DFT results

At the RPBE on rescaled r2SCAN geometries level, an excess carbon atom in a-WN (one amorphous cell, bottleneck saddle of the minimum-barrier percolation path, N 1.37 Å, W 2.01 Å, W 2.02 Å, W 2.32 Å nearby, zero-point energy excluded) (remark: not checked against measurements; a lower path may have been missed; for H in metallic glasses such barriers are mostly above the measured ones; a learned potential made the glass) shows an E<sub>a</sub>,perm per atom (diamond reference) of 3.41 eV.
According to RPBE on rescaled r2SCAN geometries, an excess oxygen atom in a-W<sub>50</sub>Si<sub>20</sub>N<sub>30</sub> (no ZPVE, mean of per-cell values) (remark: not checked against measurements; an unconverged hop may be higher; for H in metallic glasses such barriers are mostly above the measured ones; a learned potential made the glass) has an activation energy for permeation per atom relative to triplet O<sub>2</sub> gas of -0.20 eV and an activation energy for diffusion of 2.42 eV.
At the RPBE on rescaled r2SCAN geometries level, an extra Ar atom in amorphous WN (in one cell, at the highest saddle of the easiest endless path, with nearby atoms W 2.22, N 2.35, N 2.41, W 2.47, N 2.54 Å away, without zero-point energy) (remark: not checked against measurements; for H in metallic glasses such barriers are mostly above the measured ones; a learned potential made the glass) shows an activation energy for permeation per atom, referenced to gaseous Ar of 9.58 eV.
According to RPBE on rescaled r2SCAN geometries, an extra B atom in amorphous Ta4N5 (in one cell, at the highest saddle of the easiest endless path, with nearby atoms N 1.43, Ta 2.16, Ta 2.28, Ta 2.52, Ta 2.64 Å away, without zero-point energy) (remark: not checked against measurements; for H in metallic glasses such barriers are mostly above the measured ones; a learned potential made the glass) has an activation energy for B permeation per atom, with respect to α-rhombohedral B of 2.36 eV and an activation energy for diffusion of 2.93 eV.